At the PET-OMat-S (machine-learned potential) level, hexagonal TiCr$_{2}$AlC$_{2}$ (chromium titanium aluminum carbide) [P6$_{3}$/mmc, hexagonal] shows a mean atomic volume of 11 A^3/atom.
According to DFT (r2SCAN), orthorhombic Nb$_{3}$O$_{8}$Ti [Pmmm, orthorhombic] has a formation energy per atom of -2.9 eV per atom.
At the r2SCAN+D3(BJ) level, C3H20N4Se10 [Fmm2] (on the lattice of C3H20N4S10) shows an electron effective mass m* of 0.90 m0.
According to DFT (r2SCAN), rhombohedral ordered In$_{0.75}$Ga$_{0.25}$P [R-3m, rhombohedral] (at a pressure of 1.5 GPa) has a lattice constant a of 3.798 Å, a cell length c of 37.29 Å, a crystal density of 5.753 g/cm3, a mean nearest-neighbour distance of 2.668 Å, a d$_{min}$(Ga–first shell) of 2.590 Å and a longest Ga–neighbour distance in the first coordination sphere of 2.590 Å.
At the DFT (PBEsol) level, cubic ZnO (zinc oxide) [F-43m, cubic] (+2.25% [110]/[001] shear strain) shows a mean nearest-neighbour distance of 1.970 Å, a d$_{min}$(O–first shell) of 1.970 Å and a longest O–neighbour distance in the first coordination sphere of 1.972 Å.
According to QSGW, NaCuBrI [P3m1] has a theoretical bandgap energy of 4.3 eV.
According to DFT (PBEsol), TaRh2Al5 [Cm] has a DOS near E$_{F}$ (about ±0.2 eV) of 0.337 states/eV per atom.
At the r2SCAN+D3(BJ) level, VNb2S3Se3 [P3m1] shows a crystal density of 5.255 g/cm3, a mean nearest-neighbour distance of 2.477 Å, a lattice constant a of 3.402 Å, a cell length c of 17.97 Å and a mean V-site bond distance (CN = 6) of 2.439 Å.
At the hybrid DFT (HSE06) level, LaCrCl2F4 [I4/mmm] (spins alternating (001) planes) shows a magnetic moment of 0.0 Bohr magnetons per atom.
At the DFT (PBEsol) level, rhombohedral Co$_{3}$NiZr$_{2}$ [R-3m, rhombohedral] (biaxial ε$_{∥}$ = +1.5%, (10-10) plane) shows a mean atomic volume of 13 A^3/atom.
At the TASK level, triclinic AlGaP$_{2}$Se$_{4}$Te$_{4}$ [P1, triclinic] ([100] axis strained uniaxially by +0.5%) shows an electron effective mass m* of 0.72 m0.
At the HLE16 level, K2Au2ZrTe4 [C2] (remark: doubtful) shows a direction-averaged hole mass m$_{h}$ (harmonic mean) of 0.739 m0.
According to PET-OMat-S (machine-learned potential), orthorhombic As$_{3}$B$_{2}$In$_{2}$N [Amm2, orthorhombic] (at a pressure of 9 GPa) has a mean atomic volume of 16 A^3/atom.
At the SevenNet-0 (machine-learned potential) level, tialite (aluminum titanate) (biaxially strained by +2.4% in the (001) plane, cell otherwise fixed) shows a strain-induced change in total energy of 16.25 meV/atom and a ⟨σ$_{∥}$⟩ (tension positive) of 9.790 GPa.
According to DFT (r2SCAN), CrIr2 [Cmcm] has a mean atomic volume of 13 A^3/atom.
At the CAM-B3LYP level, trigonal ordered HgS$_{0.25}$Te$_{0.75}$ [P3m1, trigonal] (remark: doubtful) shows a theoretical bandgap energy of 0.9 eV.
At the DD-PBE0 level, Mg2ZnHgSe4 [Cm] (+1% uniaxial strain along [100]) shows a theoretical bandgap energy of 1.9 eV.
At the DFT (r2SCAN) level, tetragonal CoGe$_{3}$Pt$_{4}$ [I4/mmm, tetragonal] shows a formation energy per atom of -0.1 eV per atom.
At the r2SCAN-L level, orthorhombic Hf$_{2}$PtSi$_{4}$Ta [Pmm2, orthorhombic] (remark: doubtful: it includes the strain energy of another functional's geometry) shows a formation energy per atom of -0.3 eV per atom.
According to r2SCAN+D3(BJ), orthorhombic Cu$_{2}$Te (copper(I) telluride) [Cmcm, orthorhombic] has a mean atomic volume of 19 A^3/atom.
At the DFT (PBEsol) level, monoclinic Ca$_{2}$Ga$_{4}$LaSi$_{4}$Y [C2/m, monoclinic] shows a formation energy per atom of -0.6 eV per atom.
According to DFT (PBEsol), Ca3YNP2 [Immm] (-0.75% uniaxial strain along [001]) has a mean atomic volume of 22 A^3/atom.
According to DFT (r2SCAN), tetragonal Al$_{10}$NbNi$_{2}$TaTi$_{2}$ [I4/mmm, tetragonal] has a bulk modulus of 132 GPa.
At the DFT (PBEsol) level, Eu2InBi5 [I4/mmm] (remark: not the ground state) shows a formation energy per atom of -0.5 eV per atom.
According to SevenNet-l3i5 (machine-learned potential), Nb2Pd4InGa [Pmmm] has a Voigt–Reuss–Hill shear modulus of 23.89 GPa, a Young's modulus (Voigt–Reuss–Hill average) of 68.21 GPa, a Poisson's ratio ν$_{H}$ in the Hill approximation of 0.427, a polycrystalline longitudinal sound velocity of 4.361 km/s, a polycrystalline shear wave velocity of 1.552 km/s and a Debye temperature from elastic constants of 205.6 K.
At the MACE-MPA-0 (machine-learned potential) level, hexagonal Nb$_{3}$O$_{6}$V [P6$_{3}$22, hexagonal] shows a bulk modulus of 148 GPa.
According to DFT-LDA, cubic NpTe (neptunium monotelluride) [Fm-3m, cubic] has a mean atomic volume of 28 A^3/atom.
According to DFT-LDA, monoclinic Cu$_{4}$Hf$_{2}$STe$_{5}$ [Cm, monoclinic] has a theoretical direct band gap of 0.321 eV.
According to DFT (PBEsol), orthorhombic CoK$_{2}$Te$_{2}$ [Ibam, orthorhombic] (collinear AFM, moments changing sign from one (010) plane to the next) has a magnetic moment of 0.0 Bohr magnetons per atom.
At the rVV10 level, monoclinic MoNbSe$_{8}$Ti$_{2}$ [Cm, monoclinic] (biaxial ε$_{∥}$ = +1%, (100) plane) shows a magnetic moment of 0.1 Bohr magnetons per atom.
At the DFT (PBEsol) level, rhombohedral AlAsNiSe [R3m, rhombohedral] shows a DOS near E$_{F}$ (about ±0.2 eV) of 0.695 states/eV per atom and a mean Fermi velocity ⟨v$_{F}$⟩ of 4.158 10⁵ m/s.
According to hybrid DFT (HSE06), orthorhombic Cl$_{2}$HNa [Pnnm, orthorhombic] ([010] axis strained uniaxially by +1.5%) has a theoretical bandgap energy of 6.9 eV.